{"formula": "low-density non-crystalline InGaZnO4 (mass density 5.24 g/cm³)", "case": "96 O atoms, quenched sample no. 7, free of defects", "xc": "r²SCAN with semicore states", "remark": "such values missed their lab check; a learned potential made the glass", "average absolute nuclear quadrupole coupling constant C_Q of ¹⁷O across all sites [MHz]": 4.20, "mean absolute value of C_Q (e²qQ/h) for ¹⁷O at the 67 sites bound to 3 metal centres [MHz]": 4.88, "mean absolute value of C_Q (e²qQ/h) for ¹⁷O at the 29 sites bound to 4 metal centres [MHz]": 2.62}